First-principles data

gaseous Co(CO)2(NO)(NMe3), name: dicarbonyl(nitrosyl)(trimethylamine)cobalt by G0W0@ωB97X-D3(BJ)//ωB97X-D3(BJ) (remark: not checked against measurements; spin-contaminated) -> binding energy of occupied level 25, counted from the highest, with levels of like energy grouped 19.9 eV, binding energy of occupied level 26, counted from the highest, with levels of like energy grouped 20.6 eV, binding energy of occupied level 27, counted from the highest, with levels of like energy grouped 21.6 eV, binding energy of occupied level 28, counted from the highest, with levels of like energy grouped 23.7 eV, binding energy of occupied level 29, counted from the highest, with levels of like energy grouped 29.5 eV, binding energy of occupied level 30, counted from the highest, with levels of like energy grouped 33.7 eV